Simulation summary

## cubic tantalum(IV) carbide (space group #225), bromine trapped by the tantalum vacancy
RPBE on rescaled r²SCAN geometries results
remark: not checked against measurements; the small cell strains the interstitial, raising its energy
log10 of the vacancies per host atom needed to trap half of the Br (100 °C): -68.2
log10 of the vacancies per host atom needed to trap half of the Br (400 °C): -38.1
log10 of the vacancies per host atom needed to trap half of the Br (800 °C): -24.2

## TiAlN2 (space group I41/amd), Br trapped at a vacancy of Ti
r²SCAN+rVV10 on rescaled r²SCAN geometries results
remark: not checked against measurements; the small cell strains the interstitial, raising its energy; the lone vacancy reconstructs, with one Al atom moved from its own site to a site of Ti
log10 of the vacancies per host atom needed to trap half of the Br (100 °C): -31.6
log10 of the vacancies per host atom needed to trap half of the Br (400 °C): -17.4
log10 of the vacancies per host atom needed to trap half of the Br (800 °C): -10.8

## cubic platinum (space group #225), one bromine atom captured by a single vacancy
PBEsol on rescaled r²SCAN geometries results
remark: not checked against measurements; run without spin, though r2SCAN would give the crystal moments; the small cell strains the interstitial, raising its energy
log10 of the vacancies per host atom needed to trap half of the Br (100 °C): -71.6
log10 of the vacancies per host atom needed to trap half of the Br (400 °C): -40.5
log10 of the vacancies per host atom needed to trap half of the Br (800 °C): -26.1